ScInN2 (Pmmn) was studied in revPBE0+SOC, where its calculated smallest direct gap equals 3.894 eV.

rhombohedral ordered GaSe0.5S0.5 (R3m, No. 160) (+2% biaxial strain in the (0001) plane, other dimensions held) was studied in rev-vdW-DF2, where its energy relative to the unstrained cell equals 6.314 meV/atom and its mean in-plane stress, positive in tension equals 2.264 GPa.

triclinic ordered Si0.5Ge0.5O2 (P1, No. 1) (+1% biaxial strain in the (100) plane) was studied in MACE-MPA-0 (machine-learned potential), where its volume equals 14 Å³ per atom.

cubic Cs2SrMnBr6 (Fm-3m, No. 225) was studied in DFT (LDA), where its largest spin moment on one atom equals 4.349 μB.

Within MACE-MPA-0 (machine-learned potential), MoRu3 (P63/mmc) is found to have a volume of 14 Å³ per atom.

trigonal ZrPd2P2 (P-3m1, No. 164) was studied in DFT-PBEsol, where its phonon-limited resistivity at 300 K equals 21 μΩ cm.

Within DFT-PBEsol, tetragonal ZnGa2GeN4 (I-42m, No. 121) (+4.5% biaxial strain in the (001) plane) (remark: without LO-TO splitting) is found to have a highest zone-center phonon of 674 cm⁻¹.

tetragonal LaAu2GeSi (I4mm, No. 107) was studied in DFT-HSE06, where its elastic constant C33 equals 171.4 GPa, its elastic constant C44 equals 66.51 GPa, its Poisson's ratio (Hill average) equals 0.289, its longitudinal speed of sound in a polycrystal equals 4.133 km/s, its transverse speed of sound in a polycrystal equals 2.250 km/s and its elastic Debye temperature equals 274.7 K.

rhombohedral ordered Si0.25Ge0.75 (R-3m, No. 166) was studied in DFT-r2SCAN, where its formation energy equals 0.0 eV per atom.

Within PBE0-1/3, monoclinic As4S5 (P21/m, No. 11) is found to have a calculated smallest direct gap of 4.033 eV.

Within r2SCAN+D3(BJ), trigonal ordered W0.75Mo0.25STe (P3m1, No. 156) (remark: without LO-TO splitting) is found to have a highest zone-center phonon of 420 cm⁻¹.

Within DFT-PBEsol, trigonal HfTi2SiC4 (P3m1, No. 156) (+1.6% biaxial strain in the (0001) plane, other dimensions held) (remark: without LO-TO splitting) is found to have a highest zone-center phonon of 780 cm⁻¹.

monoclinic BaC2 (C2/c, No. 15) (on the lattice of SrC2) was studied in sX-LDA, where its calculated band gap equals 2.1 eV.

Within rVV10, trigonal ordered W0.25Mo0.75S1.5Te0.5 (P3m1, No. 156) (+2.4% biaxial strain in the (0001) plane, other dimensions held) (remark: without LO-TO splitting) is found to have a highest zone-center phonon of 414 cm⁻¹.

Within DFT-HSE06, BaLaPd2 (P4/mmm) is found to have a density of states within about 0.2 eV of the Fermi level of 0.566 states/eV per atom and a mean Fermi velocity of 4.594 10⁵ m/s.

BaCuGaGe2 (I-4m2) was studied in DFT-r2SCAN, where its density of states within about 0.2 eV of the Fermi level equals 0.233 states/eV per atom, its Drude plasma energy (mean over directions) equals 3.007 eV, its Drude plasma energy (in the basal plane) equals 3.176 eV, its Drude plasma energy (along c) equals 2.637 eV, its resistivity times mean free path, ρλ (mean over directions) equals 37.55 10⁻¹⁶ Ω m² and its resistivity times mean free path, ρλ (in the basal plane) equals 34.77 10⁻¹⁶ Ω m².

trigonal Ga2AlBSb4 (P3m1, No. 156) was studied in WC, where its calculated band gap equals 0.0 eV.

Within DFT-PBEsol, AgGaSe2 (Amm2) is found to have a calculated band gap of 0.0 eV. As measured, AgGaSe2 (chalcopyrite, I-42d) has a band gap of 1.8 eV (298 K).

tetragonal TaSi (I41md, No. 109) was studied in DFT (LDA), where its formation energy equals -0.2 eV per atom.

Within BEEF-vdW, rhombohedral ordered Mg0.5Zn0.5Se0.5Te0.5 (R3m, No. 160) is found to have a formation energy of -0.9 eV per atom.

Mg3O2Se (Cc) was studied in DFT (LDA) (remark: doubtful: it includes the strain energy of another functional's geometry), where its formation energy equals -2.2 eV per atom.

cubic AgCuSb (F-43m, No. 216) was studied in WC, where its calculated band gap equals 0.0 eV.

stannite Cu2HgSnSe4 (I-42m) was studied in MACE-MPA-0 (machine-learned potential), where its highest zone-centre vibration of the computed cell equals 201.7 cm⁻¹.

Within DFT (LDA), RuCu3Al4 (P4/mmm) (remark: doubtful: it includes the strain energy of another functional's geometry) is found to have a formation energy of -0.4 eV per atom.

LiBa2TiO6 (Fm-3m) was studied in DFT-PBEsol (remark: doubtful: two programs disagree under PBEsol), where its magnetic moment equals 0.3 μB per atom.

Within PET-OMAD-S (machine-learned potential), tetragonal ScHfV2P2 (I4mm, No. 107) is found to have a formation energy of -1.1 eV per atom.

Within r2SCAN+rVV10, monoclinic Ti3S5Se (Cm, No. 8) is found to have a density of states within about 0.2 eV of the Fermi level of 0.095 states/eV per atom.

Within PET-OMAD-S (machine-learned potential), triclinic Mg2Hg4Se3S3 (P1, No. 1) is found to have a lowest optical phonon at the zone centre (negative if imaginary) of 21.83 cm⁻¹.

Ti2V3Ni (R-3m) was studied in DFT-PBEsol, where its elastic constant C33 equals 298.7 GPa, its elastic constant C44 equals 78.09 GPa, its Poisson's ratio (Hill average) equals 0.316, its longitudinal speed of sound in a polycrystal equals 6.647 km/s, its transverse speed of sound in a polycrystal equals 3.445 km/s and its elastic Debye temperature equals 479.0 K.

Within OFR2, Mg2Zn2SeTe3 (P-4m2) (+0.75% shear strain between [100] and [001]) is found to have an energy relative to the unstrained cell of 0.092 meV/atom and a shear stress of 0.147 GPa.

SrAl4O7 (C2/c) (+2% uniaxial strain along [010], other dimensions held) was studied in DFT-PBEsol, where its static dielectric constant equals 8.

trigonal CdHg5Se3Te3 (P3m1, No. 156) was studied in DFT-PBEsol, where its elastic constant C44 equals 11.24 GPa, its Poisson's ratio (Hill average) equals 0.367, its longitudinal speed of sound in a polycrystal equals 2.876 km/s, its transverse speed of sound in a polycrystal equals 1.319 km/s and its elastic Debye temperature equals 140.0 K.